Calculated properties

Within PET-MAD-S 1.6 (machine-learned potential), NbVSi₂ in #71 is found to have a wavenumber of the lowest-lying optical phonon at the Brillouin zone centre (negative if imaginary) of -85.70 cm-1.

rock-salt TiN in Fm-3m (+3% biaxial strain in the (110) plane, other dimensions held) was studied in PBEsol, where its wavenumber of the lowest-lying optical phonon at the Brillouin zone centre (negative if imaginary) equals 442.1 cm-1.

In₂CS in #166 was studied in PET-MAD-S 1.6 (machine-learned potential), where its wavenumber of the lowest-lying optical phonon at the Brillouin zone centre (negative if imaginary) equals 74.80 cm-1.

Within MACE-MPA-0+D3(BJ) (machine-learned potential), Ga₂TeSe in #160 is found to have a wavenumber of the lowest-lying optical phonon at the Brillouin zone centre (negative if imaginary) of 51.15 cm-1.

Ba₂HfTiSe₆ in #164 was studied in SevenNet-l3i5 (machine-learned potential), where its wavenumber of the lowest-lying optical phonon at the Brillouin zone centre (negative if imaginary) equals -44.72 cm-1.

Within PBEsol, W2MoCrN4 in P-3m1 (remark: doubtful) is found to have a wavenumber of the lowest-lying optical phonon at the Brillouin zone centre (negative if imaginary) of 101.9 cm-1.

Within PET-OMat-S+D3(BJ) (machine-learned potential), YSc₂N₃ in #164 (-1% [0001] uniaxial strain) is found to have a wavenumber of the lowest-lying optical phonon at the Brillouin zone centre (negative if imaginary) of 155.8 cm-1.

cesium tetrachloroplatinate(II) in #123 was studied in PET-OMAD-S (machine-learned potential), where its wavenumber of the lowest-lying optical phonon at the Brillouin zone centre (negative if imaginary) equals 52.72 cm-1.

Within PBEsol, AgScS₂ in #160 is found to have a wavenumber of the lowest-lying optical phonon at the Brillouin zone centre (negative if imaginary) of 51.07 cm-1.

Within PET-OMat-S+D3(BJ) (machine-learned potential), WMoSe₄ in #187 (+1.5% equibiaxial strain in (0001)) is found to have a wavenumber of the lowest-lying optical phonon at the Brillouin zone centre (negative if imaginary) of 23.72 cm-1.

Within PBEsol, Al4PSb3 in P-4m2 (+3% shear strain between [001] and [110]) is found to have a wavenumber of the lowest-lying optical phonon at the Brillouin zone centre (negative if imaginary) of 54.04 cm-1.

WMoN₂ in #25 ((001) in-plane biaxial strain of +3%, no out-of-plane cell relaxation) was studied in PET-OMAD-S (machine-learned potential), where its wavenumber of the lowest-lying optical phonon at the Brillouin zone centre (negative if imaginary) equals 120.9 cm-1.

AlB2P2As in I-4m2 was studied in PET-OMAD-S (machine-learned potential), where its wavenumber of the lowest-lying optical phonon at the Brillouin zone centre (negative if imaginary) equals 144.6 cm-1.

KBiSn₂O₆ in #12 was studied in PBE, where its wavenumber of the lowest-lying optical phonon at the Brillouin zone centre (negative if imaginary) equals -48.67 cm-1.

ScBN2 in P3m1 (at 4 GPa) was studied in PBEsol, where its wavenumber of the lowest-lying optical phonon at the Brillouin zone centre (negative if imaginary) equals 189.6 cm-1 and its relative permittivity ε_r (electronic contribution, averaged over directions) equals 7.905.

ideal β-cristobalite silicon dioxide was studied in PBEsol, where its wavenumber of the lowest-lying optical phonon at the Brillouin zone centre (negative if imaginary) equals -85.85 cm-1 and its relative permittivity ε_r (electronic contribution, averaged over directions) equals 2.082. In the lab, SiO2 (phase not stated) shows an electronic permittivity of 2.37.